Simulation summary

At the MACE-MPA-0 (machine-learned potential) level, Pd2P4S5O7 (space group P1) shows a shear modulus (VRH average) of 19.12 GPa, a Hill-averaged Young's modulus of 48.21 GPa, a max. Γ phonon freq. (computed cell) of 1031 1/cm, a Voigt-Reuss-Hill Poisson ratio ν_VRH of 0.261, a vL (polycrystal) of 4.309 km/s and a polycrystalline transverse sound velocity of 2.450 km/s.
According to PET-MAD-S 1.6 (machine-learned potential), CsLiZnF6 (space group P312) has a lowest optical-branch frequency at the BZ center (negative for an imaginary mode) of 60.08 1/cm.